{"formula": "In2GaAl4P7", "sg": "Imm2", "case": "Cd substituting for In, 1 in 4", "xc": "r2SCAN+rVV10", "energy of substitution [eV]": 1.26}